Simulation summary

| Compound | Symmetry | System | Method | Remark | Result |
|---|---|---|---|---|---|
| Zr6BSnSi | P-62m | - | GGA-PBEsol | - | calculated band gap Eg 0.00 eV |
| tetragonal ordered Zn2Sn0.5Si0.5O4 | No. 82 | -1.5% biaxial strain in the (110) plane, other dimensions held | rigid-ion Morse (force field) | - | lowest ω_opt(Γ) (< 0 if imaginary) 88.54 cm^-1 |
| TaS2 | - | two-dimensional crystal, on the lattice of TaSe2 | GGA-PBEsol | - | DOS within ~0.2 eV of EF 0.575 states/eV per atom |
| orthorhombic ordered Mg0.5Cd0.5S0.5Se0.5 | No. 25 | - | GGA-PBE | - | calculated band gap Eg 1.55 eV |
| monoclinic Pb3PSb | No. 3 | Pmm2 order | WC | - | DOS within ~0.4 eV of EF 0.371 states/eV per atom |
| tetragonal La2NiSiS6 | No. 123 | at 5 GPa | GGA-PBEsol | - | DOS within ~0.2 eV of EF 0.304 states/eV per atom |
| hexagonal LuCo3Ag2 | No. 191 | - | GGA-PBE | - | calculated band gap Eg 0.00 eV |
| InCuNiSn | F-43m | - | r²SCAN+rVV10 | doubtful: it includes the strain energy of another functional's geometry | E_form 0.38 eV per atom |
| Zr3Si3N8 | Pm | - | GGA-PBE | doubtful | hole conductivity effective mass (directional harmonic mean) 1.565 mₑ |
| BaSrTiSnO6 | F-43m | - | GGA-PBEsol | doubtful | hole conductivity effective mass (directional harmonic mean) 1.062 mₑ |
| monoclinic RuV2NbO8 | No. 8 | +1.5% uniaxial strain along [001] | PET-OMat-S (machine-learned potential) | - | volume 12.9 Å³/atom |
| monoclinic TaVO5 | No. 12 | -1% biaxial strain in the (001) plane | GGA-PBE | - | longest center-to-vertex distance in the Ta coordination polyhedron 2.176 Å; (001) out-of-plane strain 1.463 % |
| La3InC | Pm-3m | - | WC | - | DOS within ~0.2 eV of EF 0.739 states/eV per atom |
| PbPS3 | P21/c | - | PET-OMat-S (machine-learned potential) | - | E_form -0.45 eV per atom |
| orthorhombic Zn6S3SeTe2 | No. 25 | - | MACE-MPA-0 (machine-learned potential) | - | Voigt–Reuss–Hill shear modulus 22.82 GPa; modulus of elasticity (Hill average) 59.98 GPa; ν (Hill average) 0.314; polycrystalline longitudinal sound velocity 4.195 km s⁻¹; aggregate shear-wave velocity VS 2.183 km s⁻¹; θD^el 252.9 K |
| TiPtS3Se | - | two-dimensional crystal | r²SCAN | doubtful | electron affinity (EA) 5.31 eV |